DFT results

Formula & Symmetry & System & Method & Remark & Result \\
\hline
Ta$_{2}$Si (ditantalum silicide) & Ibam, no. 72 & As$_\text{Si}$ defect, doped at 1 in 8, biaxially strained by -1% in the (100) plane & GGA-PBE & - & DOS near E$_{F}$ (about ±0.4 eV) 0.578 states/eV per atom \\
ordered TiGe$_{0.5}$Si$_{1.5}$ & P2, no. 3 & Nb$_\text{Ti}$ defect (next to 2 Ge and 8 Si), 25% Nb doping & GGA-PBE & - & DOS near E$_{F}$ (about ±0.4 eV) 0.289 states/eV per atom \\
CoAl & P213 & - & r²SCAN & - & DOS near E$_{F}$ (about ±0.4 eV) 0.762 states/eV per atom \\
ordered Pt$_{2}$Ge$_{0.25}$Si$_{0.75}$ & C2/m, no. 12 & neutral V$_\text{Si}$ defect (site 2 of 2), 24-atom supercell & r²SCAN & - & DOS near E$_{F}$ (about ±0.4 eV) 0.305 states/eV per atom \\
AgPt$_{2}$Fe & C2/m, no. 12 & - & r²SCAN & - & DOS near E$_{F}$ (about ±0.4 eV) 0.602 states/eV per atom; DOS spin polarization near E$_{F}$ -52.86 %; largest single-site spin moment (m$_{max}$) 3.494 μ_B \\
Si5C4Ge & Cm & - & PBE+D3(BJ) & - & DOS near E$_{F}$ (about ±0.4 eV) 0.079 states/eV per atom \\
delta-MoN & P63mc & C substituting for N (site 2 of 2), 1 in 16 & GGA-PBE & - & DOS near E$_{F}$ (about ±0.4 eV) 0.439 states/eV per atom \\
Al$_{2}$In$_{2}$N$_{3}$P & Pmm2, no. 25 & Ge$_\text{N}$ defect (site 1 of 3), 16.7% Ge doping & GGA-PBEsol & - & DOS near E$_{F}$ (about ±0.4 eV) 0.261 states/eV per atom \\
RhNiAl2 & P4/mmm & - & GGA-PBE & - & DOS near E$_{F}$ (about ±0.4 eV) 0.416 states/eV per atom \\
Rh$_{3}$ScB & R$\bar{3}$m, no. 166 & Al$_\text{B}$ defect, site fraction 1/7 & r²SCAN & - & DOS near E$_{F}$ (about ±0.4 eV) 0.518 states/eV per atom \\
Pt6LiPd3 & Pm & - & optB88-vdW & - & DOS near E$_{F}$ (about ±0.4 eV) 1.150 states/eV per atom \\
Hf$_{2}$P$_{3}$I$_{3}$ & Pm, no. 6 & Se$_\text{I}$ defect (next to 4 Hf), 16.7% Se doping & rev-vdW-DF2 & - & DOS near E$_{F}$ (about ±0.4 eV) 0.237 states/eV per atom \\
WV$_{2}$C$_{3}$ & P$\bar{6}$2c, no. 190 & - & GGA-PBEsol & - & DOS near E$_{F}$ (about ±0.4 eV) 0.761 states/eV per atom \\
Al$_{2}$Ni & I4/mmm, no. 139 & neutral V$_\text{Ni}$ defect, 27-atom supercell & GGA-PBE & - & DOS near E$_{F}$ (about ±0.4 eV) 0.288 states/eV per atom \\
TaMoS4 & P-6m2 & Ga substituting for Mo, 1 in 4 & optB88-vdW & - & DOS near E$_{F}$ (about ±0.4 eV) 0.574 states/eV per atom \\
Ca3AuN & Pm-3m & - & DFT-LDA & - & DOS near E$_{F}$ (about ±0.4 eV) 0.514 states/eV per atom \\
Bi$_{13}$O$_{20}$ & I23, no. 197 & - & DFT-LDA & doubtful: this method may have relaxed the cell to another structure than the given one & DOS near E$_{F}$ (about ±0.4 eV) 0.180 states/eV per atom \\
ordered Ta$_{0.75}$Nb$_{0.25}$S$_{2}$ & Cm, no. 8 & neutral V$_\text{S}$ defect (site 4 of 4), 24-atom supercell & PBE+D3(BJ) & doubtful & DOS near E$_{F}$ (about ±0.4 eV) 0.515 states/eV per atom \\
Pt$_{3}$IrSi$_{4}$ & Pm, no. 6 & neutral Si$_\text{Pt}$ defect (site 3 of 3), 32-atom supercell & GGA-PBE & - & DOS near E$_{F}$ (about ±0.4 eV) 0.262 states/eV per atom \\
TeS3 & Im-3m & I substituting for Te, 1 in 8 & rSCAN & - & DOS near E$_{F}$ (about ±0.4 eV) 0.586 states/eV per atom \\
LiHg$_{3}$ & P6$_{3}$/mmc, no. 194 & neutral V$_\text{Hg}$ defect, 24-atom supercell & PBE+D4 & - & DOS near E$_{F}$ (about ±0.4 eV) 0.316 states/eV per atom \\
Nb$_{2}$Hf$_{3}$C$_{5}$ & C2/m, no. 12 & - & r²SCAN & - & DOS near E$_{F}$ (about ±0.4 eV) 0.265 states/eV per atom \\
In$_{2}$NP & R3m, no. 160 & neutral P$_\text{In}$ defect (next to 1 N), 28-atom supercell & DFT-LDA & doubtful: the average over energy may be far from the value at the Fermi level itself, and can even change the other way & DOS near E$_{F}$ (about ±0.4 eV) 0.125 states/eV per atom \\
TaSiC$_{2}$ & P6$_{3}$mc, no. 186 & neutral V$_\text{C}$ defect (next to 3 Si and 1 Ta), 32-atom supercell & GGA-PBEsol & - & DOS near E$_{F}$ (about ±0.4 eV) 0.412 states/eV per atom \\
post-perovskite calcium iridate & - & Ta$_\text{Ir}$ defect, site fraction 1/6 & GGA-PBEsol & - & DOS near E$_{F}$ (about ±0.4 eV) 0.373 states/eV per atom; DOS spin polarization near E$_{F}$ -12.12 %; largest single-site spin moment (m$_{max}$) 0.347 μ_B \\
VZrCN & P3m1 & P substituting for N, 25% P & GGA-PBE & - & DOS near E$_{F}$ (about ±0.4 eV) 0.625 states/eV per atom \\
silver subfluoride (Ag$_{2}$F) & P$\bar{3}$m1, no. 164 & neutral Ag$_\text{i}$ defect, 27-atom supercell & PBEsol+D3(BJ) & - & DOS near E$_{F}$ (about ±0.4 eV) 0.147 states/eV per atom \\
Ge$_{4}$Si$_{3}$C & R3m, no. 160 & P$_\text{Ge}$ defect (site 2 of 4), site fraction 1/16 & GFN1-xTB (tight binding) & - & DOS near E$_{F}$ (about ±0.4 eV) 0.168 states/eV per atom \\
Ru$_{2}$O$_{3}$ (ruthenium(III) oxide) & C2/c, no. 15 & F$_\text{O}$ defect (site 2 of 2), 16.7% F doping & revPBE & - & DOS near E$_{F}$ (about ±0.4 eV) 0.607 states/eV per atom \\
Zr$_{2}$CN & R$\bar{3}$m, no. 166 & Cl$_\text{C}$ defect, site fraction 1/8 & r²SCAN & - & DOS near E$_{F}$ (about ±0.4 eV) 0.259 states/eV per atom \\
ordered Sn$_{0.25}$Si$_{0.75}$ & P$\bar{6}$m2, no. 187 & - & LAK & doubtful & DOS near E$_{F}$ (about ±0.4 eV) 0.061 states/eV per atom \\
ordered SnS$_{1.5}$Te$_{0.5}$ & P3m1, no. 156 & neutral Te$_\text{Sn}$ defect (next to 6 S), 24-atom supercell & LAK & - & DOS near E$_{F}$ (about ±0.4 eV) 0.188 states/eV per atom \\